CuNiCoSnS₄ (I4̄, no. 82) was studied in r²SCAN+rVV10, where its computed band gap equals 0.3 eV.
Within r2SCAN, YTi₄N₅ (P2₁/m, no. 11) is found to have an average volume per atom of 10 Å^3/atom.
Within r2SCAN, the (10-12) surface of Nb5Si3 (P63/mcm) is found to have an E_surf of 2.0 J/m2.
Nb₂WO₈ (Cm, no. 8) was studied in r2SCAN, where its magnetic moment equals 0.0 μ_B/atom.
Within HSE06, SrMgF4 (Cmc21) is found to have a computed min. direct gap of 9.15 eV.
Within r²SCAN+rVV10, Zn₂SnSb₂Te (P3m1, no. 156) is found to have a magnetic moment of 0.0 μ_B/atom.
Within r2SCAN, CaSeO4 (P-43m) is found to have a magnetic moment of 0.0 μ_B/atom.
Within r2SCAN, Ti₂NbAl₂ (Immm, no. 71) is found to have a D_calc of 4.86 g/cm^3, a formation energy ΔEcp relative to the most competing phases of 59 meV per atom, a cohesive energy Ec of 4.94 eV/atom and an electronic DOS g(EF) of 0.47 per eV per atom.
Within r²SCAN+rVV10, AgCu₂AsS₄(100) (I4̄, no. 82) is found to have an ionization potential (IP) of 5.2 eV.
Within r²SCAN+rVV10, SiN₂O₇ (P1̄, no. 2) is found to have an average volume per atom of 13 Å^3/atom.
Within revTPSS, Sc₃Ir₃SiP₂ (P6̄2m, no. 189) is found to have a D_calc of 9.86 g/cm^3 and an electronic DOS g(EF) of 0.39 per eV per atom.
Within r2SCAN, Li₂BeCl₄ (Fddd, no. 70) is found to have a D_calc of 1.87 g/cm^3, a formation energy ΔEcp relative to the most competing phases of 34 meV per atom and a cohesive energy Ec of 3.60 eV/atom.
Within r2SCAN, Sc3HfH8 (R-3m) is found to have a bulk modulus K of 114 GPa.
MgPd5P4 (P21/c) was studied in r²SCAN+rVV10, where its average volume per atom equals 16 Å^3/atom.
YHfGe₂N₅ (P3m1, no. 156) was studied in r2SCAN, where its computed min. direct gap equals 2.19 eV.
Within r²SCAN+rVV10, Mg₅CBi₂ (C2/m, no. 12) is found to have a ΔHf of -0.2 eV/atom.
HfCrSn₂ (Immm, no. 71) was studied in r2SCAN (remark: the magnetic order is undecided), where its magnetic moment equals 0.3 μ_B/atom.
Within r²SCAN+rVV10, Mn₂GeSe₅ (P3̄, no. 147) is found to have a magnetic moment of 0.9 μ_B/atom.
Within PBEsol, In₂B (P2₁/m, no. 11) is found to have a magnetic moment of 0.0 μ_B/atom.
AgGaO₂ (I4̄2d, no. 122) was studied in r2SCAN, where its ΔHf equals -1.3 eV/atom.
LuNbO₃ (P6₃/mcm, no. 193) was studied in r2SCAN, where its ΔHf equals -3.1 eV/atom.
Zn₂Sc₂S₅ (Cm, no. 8) was studied in r²SCAN+rVV10, where its computed min. direct gap equals 1.88 eV.
Ti₂SeS₂ (C2/c, no. 15) was studied in r²SCAN+rVV10, where its computed band gap equals 0.0 eV.
VCo₁₂Ni₁₀B₆ (Fm3̄m, no. 225) was studied in r2SCAN, where its average volume per atom equals 10 Å^3/atom.